crystal & space group & method & result \\
\hline
BaCaSb$_{4}$ & Pm & r²SCAN+rVV10 & interband ε2 (3 eV) 15; interband ε2 (5 eV) 6.9 \\
MgTiZn2 & P4/mmm & r2SCAN & mean Bader charge (Mg) 1.52 e; mean Bader charge (Ti) 1.06 e; mean Bader charge (Zn) -1.29 e \\
Ca8Pt2In & C2/m & r2SCAN & formation energy -0.55 eV/atom \\
La$_{4}$MgIn$_{3}$ & I4/mmm & r2SCAN & quadrupole coupling size (Mg) 0.903 MHz; highest NQR line (Mg) 0.271 MHz \\